Computed values

* amorphous HfO2 surface with an OH density of 6.7 nm⁻², reaction [C2H3O2]* + Hf(OtBu)4 → OtBu* + [C2H3O2]Hf(OtBu)3* (Hf(OtBu)4 = tetrakis(tert-butoxo)hafnium) at a full inhibitor layer of acetic acid (bound by AcOH + OH* → C2H3O2* + H2O; 6.7 per nm²), 1.19 nm² cell, gas at 10 Pa: transition-state theory on HSE06-D3(BJ)//r2SCAN+rVV10 (remark: not checked against measurements; from a constrained structure, not a true saddle; one patch of a glass that a learned potential made; other bonds change too; with estimated vibrations) log10 of the reverse rate constant in s⁻¹ (250 °C) 11.0
* clean tungsten (110) surface, reaction HfCp(NMe2)3 → C11H22HfN3* + H* (by C-H scission; HfCp(NMe2)3 = (cyclopentadienyl)tris(dimethylamido)hafnium) at a full inhibitor layer of trimethoxy(phenyl)silane (bound by SiPh(OMe)3 → SiC9H13O3* + ½ H2; 1.3 per nm²), 1.48 nm² cell, gas at 10 Pa: transition-state theory on rev-vdW-DF2//r2SCAN+rVV10 (remark: not checked against measurements; other bonds change too; with estimated vibrations) log10 of the reverse rate constant in s⁻¹ (250 °C) 0.5
* clean molybdenum (110) surface, reaction Mo(cht)(CO)3 → Mo(cht)(CO)2* + CO* (Mo(cht)(CO)3 = tricarbonyl(cycloheptatriene)molybdenum), 1.12 nm² cell, gas at 10 Pa: transition-state theory on optB88-vdW//r2SCAN+rVV10 (remark: r2SCAN+rVV10 missed its lab check on sticking probabilities; a higher saddle may lie on the way) log10 of the reverse rate constant in s⁻¹ (250 °C) 6.3
* clean copper (111) surface, reaction [C6H12S]H* + RuO4 → [C6H12S]ORuO2(OH)* at a full inhibitor layer of hexanethiol (bound by HexSH → C6H13S* + ½ H2; 6.1 per nm²), 1.48 nm² cell, gas at 10 Pa: transition-state theory on optB88-vdW//r2SCAN+rVV10 (remark: not checked against measurements; from a constrained structure, not a true saddle; other bonds change too; the top may be a constrained point on the way into the layer; with estimated vibrations) log10 of the reverse rate constant in s⁻¹ (250 °C) -6.2